Computed values

Task: estimate the LC-ωPBE-D3(BJ)/SMD//B3LYP-D4 with no outer waters result for the substitution step from [NbOF₃(OH)(H₂O)]⁻ to [NbOF₄(H₂O)]⁻ in water (HF consumed, H₂O released) (remark: not checked against measurements, and ωB97M-V/SMD's mean absolute error on binding constants is 8.1 log units).
Answer: log10 of the equilibrium constant at 25 °C 9.2

Task: estimate the LC-ωPBE-D3(BJ)/SMD//B3LYP-D4 with no outer waters result for the ligand exchange [Hf(OH)₆]²⁻ + C₆H₈O₇ → [Hf(C₆H₅O₇)(OH)₃]²⁻ + 3 H₂O in water (ligand, in any protonation state: citrate) (remark: not checked against measurements, and ωB97M-V/SMD's mean absolute error on binding constants is 8.1 log units).
Answer: log10 of the equilibrium constant at 25 °C 31.4

Task: estimate the PBE0-D3(BJ)/SMD//B3LYP-D4 with no outer waters result for the binding of H₃PO₄ to [MoO₂(PO₄)(OH)(H₂O)]²⁻ in water to give [MoO₂(HPO₄)(H₂PO₄)(OH)(H₂O)]²⁻ (ligand, in any protonation state: phosphate) (remark: not checked against measurements, and ωB97M-V/SMD's mean absolute error on binding constants is 8.1 log units).
Answer: log10 of the equilibrium constant at 25 °C 6.9

Q: What does ωB97M-V/SMD//B3LYP-D4 with 12 explicit outer waters give for [Zr(OH)₄(H₂O)₂](aq) + C₃H₄O₄ ⇌ [Zr(C₃H₂O₄)(OH)₂(H₂O)₄](aq) (ligand, in any protonation state: malonate) (remark: not checked against measurements, and ωB97M-V/SMD's mean absolute error on binding constants is 1.8 log units)?
A: The log10 of the equilibrium constant at 25 °C is 10.1 and the standard Gibbs energy of reaction at 25 °C is -57.4 kJ/mol.

Task: estimate the ωB97M-V/C-PCM//B3LYP-D4 with no outer waters result for the aqueous equilibrium [Ti(OH)4(H2O)2] + C4H6O5 ⇌ [Ti(C4H3O5)(OH)(H2O)2] + 3 H2O (ligand, in any protonation state: L-malate) (remark: not checked against measurements, and ωB97M-V/SMD's mean absolute error on binding constants is 8.1 log units).
Answer: log10 of the equilibrium constant at 25 °C 9.5

Q: What does ωB97M-V/SMD//B3LYP-D4 with 12 explicit outer waters give for [MoO₂(OH)₂(H₂O)](aq) + C₆H₆O ⇌ [MoO₂(C₆H₅O)(OH)(H₂O)₂](aq) (ligand, in any protonation state: phenolate) (remark: not checked against measurements, and ωB97M-V/SMD's mean absolute error on binding constants is 1.8 log units)?
A: The log10 of the equilibrium constant at 25 °C is 2.4 and the standard Gibbs energy of reaction at 25 °C is -13.9 kJ/mol.

Q: What does ωB97M-V/SMD//B3LYP-D4 with no outer waters give for the aqueous equilibrium [Ta(O2)2(OH)2(H2O)]⁻ + H2O2 ⇌ [Ta(O2)3(H2O)2]⁻ + H2O (ligand, in any protonation state: peroxide) (remark: not checked against measurements, and ωB97M-V/SMD's mean absolute error on binding constants is 8.1 log units)?
A: The log10 of the equilibrium constant at 25 °C is -1.2 and the standard Gibbs energy of reaction at 25 °C is 7.0 kJ/mol.

Q: What does ωB97M-V/SMD//B3LYP-D4 with 12 explicit outer waters give for the aqueous speciation reaction [WO₂Cl(OH)(H₂O)₂] + Cl⁻ + H⁺ = [WO₂Cl₂(H₂O)₂] + H₂O (remark: not checked against measurements, and ωB97M-V/SMD's mean absolute error on binding constants is 1.8 log units)?
A: The log10 of the equilibrium constant at 25 °C is -7.4 and the standard Gibbs energy of reaction at 25 °C is 42.3 kJ/mol.